Simulation summary

We ran GGA-PBEsol on Rb2Ra2O3 (C2/m) and found that its bulk modulus B is 27 GPa.
We ran PET-OMat-S (machine-learned potential) on Nb2Mo4RuPt (Pmmm) and found that its cell volume per atom is 16.1 Å³ per atom.
When Ba3GeS4O (R3m) is calculated with HSE06 (remark: doubtful: it includes the strain energy of another functional's geometry), the enthalpy of mixing ΔH_mix from the P-43m end members Ba3GeO5 and Ba3GeS5 is -4.340 meV per atom.
We ran r²SCAN on Cu2SOH2 (Pmn2_1) and found that its electron band mass is 0.45 m0.
When TeSO6 (R-3) is calculated with GGA-PBEsol, the c13 is 97.16 GPa, the c33 is 356.2 GPa, the c44 is 211.3 GPa, the ν_H is 0.120, the v_L (polycrystal) is 7.632 km/s and the transverse acoustic velocity v_T in polycrystalline form is 5.017 km/s.
We ran mTASK on V4Cr (R-3m) (+1.5% shear strain between [11-20] and [0001]) and found that its average DOS within approximately ±0.2 eV of the Fermi level is 1.241 states/eV per atom.
We ran BLYP on CsAuH3 (I4/mmm) and found that its hole effective mass (harmonic mean over directions) is 0.822 m0.
We ran r²SCAN on NaAlPoTe (Ima2) and found that its average distance between Te and its 2 nearest neighbours is 2.654 Å.
We ran HSE06 on BaLaPd2Sb2 (P-3m1) (remark: without LO-TO splitting) and found that its highest phonon wavenumber at q = 0 (without LO–TO splitting) is 185 cm-1.
We ran GGA-PBEsol on Sr2CrNbO6 (C2/m) (at 4 GPa) (remark: not the ground state) and found that its largest on-site spin moment is 2.316 μB.
We ran GGA-PBEsol on ordered Ga0.2Al0.8Sb (R3m) (remark: doubtful) and found that its low-frequency dielectric constant is 14.4.
We ran optB88-vdW on NbZn2Al (P4/mmm) (remark: doubtful: it includes the strain energy of another functional's geometry) and found that its E_f is -0.26 eV/atom.
When Ba2In3Sn (Cm) is calculated with PET-OMAD-S (machine-learned potential) (remark: doubtful: it relaxed to a cell whose proportions differ from the given one's by over 8%), the E_f is -0.54 eV/atom.
We ran r²SCAN on Mg2Pb5Se2Te5 (R3m) and found that its crystallographic density D_x is 5.606 g/cm^3, its mean nearest-neighbour (NN) spacing is 2.895 Å, its lattice parameter along the a axis is 4.457 Å, its c lattice constant is 97.13 Å and its Pb-site bond length averaged over the 4 nearest neighbours is 3.136 Å.
When BaHgAsH (P4/nmm) (-0.5% biaxial strain in the (001) plane) is calculated with HSE03 (remark: doubtful: it relaxed to a cell whose proportions differ from the given one's by over 8%), the average DOS within approximately ±0.2 eV of the Fermi level is 0.070 states/eV per atom, the strain energy per atom is 0.251 meV per atom and the average of the two in-plane principal stresses (tension taken as positive) is -0.357 GPa.
When Ba2H3Cl (P-3m1) is calculated with SevenNet-0 (machine-learned potential), the lowest zone-centre optic mode frequency (negative when imaginary) is 77.43 cm-1.
When AgIn3P2Te2 (P-4m2) is calculated with PET-MAD-S 1.6 (machine-learned potential), the lowest zone-centre optic mode frequency (negative when imaginary) is 27.07 cm-1.
When InGaZnO4 (R3m) is calculated with GGA-PBEsol, the lowest zone-centre optic mode frequency (negative when imaginary) is 87.82 cm-1, the lattice thermal conductivity (κ_xx + κ_yy + κ_zz)/3 at 300 K is 21.67 W/(m K), the phonon thermal conductivity perpendicular to the c-axis at 300 K is 23.84 W/(m K), the lattice thermal conductivity parallel to c (300 K) is 17.34 W/(m K) and the average κ_L at 300 K (isotopically pure) is 22.13 W/(m K).
When CaMgScIn (F-43m) is calculated with r²SCAN, the lowest zone-centre optic mode frequency (negative when imaginary) is 123.7 cm-1.
When Pb2Zn2S3Se (P3m1) is calculated with WC, the electron band mass is 0.38 m0.
When Cs2Li4AsSb (Pmm2) is calculated with r²SCAN+D4 (remark: doubtful), the relative permittivity ε_r (electronic contribution, averaged over directions) is 5.617 and the direction-averaged n(0) is 2.370.
We ran HSE12 on TiHf2Nb3C3 (R3) and found that its average DOS within approximately ±0.2 eV of the Fermi level is 0.708 states/eV per atom.
When Mg3Pt6CoNi2 (C2/m) is calculated with PBEsol+SOC, the average DOS within approximately ±0.4 eV of the Fermi level is 0.908 states/eV per atom, the largest on-site spin moment is 1.866 μB and the maximum on-site orbital magnetic moment (absolute value) is 0.121 μB.
We ran HSE06 on Li2SiSe3 (Cc) and found that its calculated bandgap energy is 3.55 eV.
We ran TASK on Na2HfTeO6 (R-3) and found that its hole effective mass (harmonic mean over directions) is 2.663 m0.
We ran HSE12 on Ti2ZrS4Se2 (P3m1) (at the lattice parameters of Hf2ZrS4Se2) and found that its calculated bandgap energy is 1.17 eV.
When WTaCu2 (P-6m2) is calculated with PET-OMAD-S (machine-learned potential), the lowest zone-centre optic mode frequency (negative when imaginary) is 58.85 cm-1.
We ran GGA-PBEsol on FeHfF6 (R-3m) and found that its net magnetization is 0.50 μB/atom.
When ThOHCl (R-3m) is calculated with vdW-DF2, the c13 is 13.44 GPa, the c33 is 41.30 GPa, the c44 is 9.97 GPa and the ν_H is 0.255.
When MgCaZn3O5 (Imm2) is calculated with SevenNet-l3i5 (machine-learned potential) (remark: without LO-TO splitting), the highest phonon wavenumber at q = 0 (without LO–TO splitting) is 558 cm-1.
We ran MACE-MPA-0 (machine-learned potential) on TiNb2Fe2Pd (I4mm) and found that its bulk modulus B is 168 GPa.
When TiZnAl (P-6m2) is calculated with r²SCAN, the E_f is -0.37 eV/atom.